{"formula": "an O vacancy near the interface of SiO2 on the polar faces of 4H-SiC", "case": "2.5 Å into the amorphous SiO2 from interface 2, the C face, (000-1), of 4H-SiC against SiO2, at a site bonded to 2 Si", "xc": "DFT-HSE06", "remark": "one site in one model; shallow levels aren't counted", "most stable defect charge state at the valence-band edge of 4H-SiC [e]": 2, "most stable charge state when EF lies at the CBM of 4H-SiC [e]": 0.00}